Simulation summary

Compound	Space group	Functional	Density of states within about 0.4 eV of the Fermi energy [states/eV per atom]	Spin polarization near E_F [%]	Maximum spin magnetic moment on a single atom [μB]
GdPd2Ga2Si	Cmmm, no. 65	optB88-vdW+U	0.295	-1.64	6.900